According to optB88-vdW//rev-vdW-DF2, the reaction Ir(acac)3* + H* → Ir(acac)2* + Hacac* on Ir(111) (Hacac: acetylacetone (enol), acac: acetylacetonate) (remark: the same calculation in rev-vdW-DF2 missed its lab check; the barrier may be far too high, as the path may not begin at the reactant's lowest pose; only an estimate, as no saddle converged) has an activation barrier from the separately adsorbed reactants of 1.56 eV.